DFT results

r²SCAN gives a Ga atom (bonded to 4 O; 3.43 Å from the defect) at an O vacancy (charge +2; the missing O was bonded to 3 In and 1 Ga; nearest metals Ga at 2.1 Å, In at 2.3 Å, In at 2.4 Å, In at 2.5 Å and Zn at 3.1 Å) in amorphous InGaZnO4 (remark: such values missed their lab check; a learned potential made the glass; includes a lasting rearrangement of the glass) a C_Q(⁷¹Ga) of 24.2 MHz and an electric-field-gradient (EFG) asymmetry η of 0.88.